Crystal	System	Functional	Remark	Result
PH$_3$/NiAl(100) (Al-terminated)	-	rev-vdW-DF2	-	minimum adsorbate–surface P–Al distance 2.44 Å; longest P-H bond length in the adsorbate 1.43 Å
a-InGaZnO$_4$ (cooling rate 270 K/ps)	O atom (bonded to 2 In, 1 Ga and 1 Zn; to 1 In, 1 Ga and 1 Zn without the defect; 3.84 Å from the defect) at interstitial H (charge -1; as a hydroxyl; nearest metals Zn at 2.3 Å, Zn at 2.4 Å, In at 3.0 Å, Ga at 3.0 Å and In at 3.0 Å)	LAK on r²SCAN geometries	such values missed their lab check; a learned potential made the glass; metals trap two of the electrons, and in HSE06 such forms are almost never as stable as charge +1	C_Q (e²qQ/h) of ¹⁷O 3.46 MHz